Simulation summary

When β-AlF3 is calculated with DFT-PBEsol (remark: doubtful: it includes the strain energy of another functional's geometry), the formation energy per atom is -3.52 eV/atom. Measurements on AlF3 (hexagonal, R-3c) find a formation enthalpy of -1504.1 kJ/mol (298 K).
We ran PBE+U on tetragonal EuRu4Ni5Si4 (space group #140) and found that its formation energy per atom is -0.37 eV/atom.
When tetragonal Na2CoMnO4 (space group #119) is calculated with PW91 (remark: doubtful), the formation energy per atom is -1.43 eV/atom.
When Li2TaNbO6 (space group R3) is calculated with DFT (LDA), the formation energy per atom is -3.01 eV/atom.
We ran revPBE on HfZr2MoO8 (space group Pmm2) (remark: doubtful: it includes the strain energy of another functional's geometry) and found that its formation energy per atom is -2.76 eV/atom.
When orthorhombic RuPtNiSi6 (space group #44) is calculated with DFT-PBEsol, the formation energy per atom is -0.48 eV/atom.
When cubic Ag2MnSn (space group #225) is calculated with TPSS, the formation energy per atom is 0.11 eV/atom.
We ran PBE+D3 on SnSiO4 (space group Pmma) (remark: doubtful: it includes the strain energy of another functional's geometry) and found that its formation energy per atom is -1.90 eV/atom.